formula  space group  system  functional  result
La$_4$BiPdSe$_3$  R3m, no. 160  -  r2SCAN+rVV10  avg. imaginary dielectric constant from band-to-band transitions (800–2500 nm) 9.1; volume-normalized absorption cross-section of a small spherical particle in water, averaged over λ = 700–1350 nm 18.4 μm² per μm³; volume-normalized absorption cross-section of a small spherical particle in water, averaged over λ = 400–700 nm 13.5 μm² per μm³
silicon telluride (Si$_2$Te$_3$)  P1, no. 1  temperature: 900, bands: hse06, carriers: electrons, doping: 19  r2SCAN's bands fitted to HSE06's (with spin-orbit coupling)  band gap used in the calculation (HSE06 with spin-orbit coupling) 2.42 eV
cobalt dioxide (CoO$_2$)  Pnnm, no. 58  (210)-oriented surface  r2SCAN  surface formation energy 1.5 J m-2
Cu$_2$In$_9$O$_2$N$_6$  I-4m2, no. 119  -  r2SCAN  energy width of the hyperbolic regime 0.18 eV; C*$_{ab}$ 6; L* 55; redness (a*) 4; colour coordinate b* 4; smallest principal plasma frequency ħω_p 1.26 eV
La$_4$Ir$_6$O$_{19}$  I23, no. 197  wavelength: 633, thickness: 10  PBEsol, from the optical spectrum  plasma frequency ω$_p$ of the free electrons 1.55 eV
LaAlN$_2$  Pbca, no. 61  nonmagnetic calculation  r2SCAN  theoretical direct gap E$_g$^dir 2.45 eV
Na$_2$MgZrS$_4$  P2/m, no. 10  -  r2SCAN  ΔH$_f$ -1.7 eV per atom
ZnSi$_8$S  R3m, no. 160  -  r2SCAN  theoretical energy gap 0.6 eV